DFT results

formula & symmetry & system & method & mean separation of the defect's silicon atom from 4 neighbouring oxygen atoms [Å] \\
\hline
InGaZnO$_4$ (IGZO) & P2/m, monoclinic & complex formed by gallium-site silicon and a vacant indium site, row-ordered Ga/Zn, charge state -2, C1 symmetry & PBEsol at r2SCAN's lattice & 1.668 \\
monoclinic HfO2 & P21/c & Si on Hf's site next to a vacancy of O, charge +2, at a 3-fold site of O and a 4-fold site of O, C1 symmetry & HSE06 at r2SCAN's lattice & 1.677 \\